According to vdW-DF2, N<sub>2</sub>O on O-precovered Ru(0001) (quarter monolayer, hcp hollows, 2×2 periodicity) (coverage 0.99 per nm², intact) (remark: at best metastable, as a reacted form is lower in r2SCAN+rVV10) has a shortest N-Ru bond length between adsorbate and surface of 2.14 Å.

According to rev-vdW-DF2, clean RuAl(110) with adsorbed NH<sub>2</sub> (coverage 1.00 per nm², intact) has a shortest N-Ru bond length between adsorbate and surface of 2.11 Å.